Simulation summary

- tetragonal HgBe₃Te₄ in I-42m, (103) surface plane: r²SCAN+rVV10 surface energy 0.60 J/m²
- hexagonal NaCaPt₆Au₂B₂ in P6/mmm, (10-12) surface plane: DFT (r2SCAN) surface energy 1.41 J/m²